{"compound": "HgAgKBr₆", "space_group": "P1, triclinic", "method": "r2SCAN+rVV10", "average K Bader charge [e]": 0.87, "average Ag Bader charge [e]": 0.51, "average Hg Bader charge [e]": 0.71, "average Br Bader charge [e]": -0.35}